First-principles data

compound & space group & method & remark & formation energy [eV per atom] \\
\hline
FeNi2MgN & P4/mmm & LDA & doubtful: it includes the strain energy of another functional's geometry & -0.30 \\
trigonal Mg$_{4}$Hg$_{2}$SeTe$_{5}$ & P3m1 & PBEsol & - & -0.61 \\
MgPb3Sn2Se6 & P3m1 & HSE06 & - & -0.64 \\
RhPt & R-3m & PBEsol & - & -0.01 \\
orthorhombic Zn$_{2}$Hg$_{2}$MgTe$_{5}$ & Imm2 & PBEsol & - & -0.36 \\
monoclinic InTl$_{2}$CsBr$_{4}$ & P2/m & PBEsol & - & -1.07 \\
tetragonal AlPt$_{2}$TiSr & I$\bar{4}$m2 & PBEsol+SOC & doubtful: it includes the strain energy of another functional's geometry & -0.83 \\
rhombohedral Al$_{3}$CuMoNb & R3m & r2SCAN & - & -0.38 \\
MgTi2Sn & P4/mmm & PBEsol & - & -0.21 \\
orthorhombic In$_{4}$Au$_{3}$ & Cmmm & WC & doubtful: it includes the strain energy of another functional's geometry & -0.17 \\
orthorhombic BeCaSrP$_{2}$ & Cmc2$_{1}$ & r2SCAN & - & -1.09 \\
monoclinic Mg$_{2}$Ge$_{2}$PBiAs$_{2}$ & C2 & r2SCAN & - & -0.25 \\
monoclinic MgSrO$_{4}$ & C2 & RPA@r2SCAN & - & -1.91 \\
orthorhombic W$_{2}$HfSi$_{6}$ & C222 & MS1 & - & -0.19 \\
trigonal AlGa$_{2}$ScN$_{4}$ & P3m1 & r2SCAN & - & -1.18 \\
TaPt2S3Se3 & P3m1 & rMS-RPBEl & doubtful: it includes the strain energy of another functional's geometry & -0.42 \\
orthorhombic AgYSrSe$_{3}$ & Cmcm & r2SCAN & - & -1.75 \\
tetragonal Cu$_{3}$ScY$_{2}$ & P4/mmm & r2SCAN+SOC & - & -0.25 \\
Cd3HgTe4 & Pmm2 & r2SCAN+rVV10 & - & -0.42 \\
trigonal Al$_{3}$CuRh$_{2}$ & P3m1 & PET-MAD-S 1.6 (machine-learned potential) & - & -0.29 \\
monoclinic Zn$_{2}$CdMgTe$_{3}$S & Cm & PBEsol & - & -0.56 \\
trigonal Ti$_{2}$SSe$_{2}$Te & P3m1 & r2SCAN+D3(BJ) & - & -1.25 \\
Rb2AgIrCl6 & I4/m & rMS-RPBEl & - & -0.96 \\
monoclinic BiPb$_{6}$Ca$_{3}$Sb$_{2}$ & C2/m & HSE06 & - & -0.39 \\
Cu3CeBi2 & P-3m1 & HSE06 & - & -0.28 \\
orthorhombic HfKF$_{5}$ & Immm & SG4 & doubtful: it includes the strain energy of another functional's geometry & -3.51 \\
tetragonal Nb$_{2}$Ta$_{3}$ & I4/mmm & LDA & doubtful: it includes the strain energy of another functional's geometry & 0.03 \\
Ga3BP4 & Amm2 & PET-OMat-S (machine-learned potential) & - & -0.25 \\
Ga4AlAs2Sb3 & Cm & PBEsol & - & -0.19 \\
NiPd5 & Cmmm & PET-OMat-S (machine-learned potential) & - & 0.01 \\
Cu3Ge & Pm-3m & PBEsol & - & -0.02 \\
ZnCd3S2Se2 & Cm & optB86b-vdW & doubtful: it includes the strain energy of another functional's geometry & -0.65 \\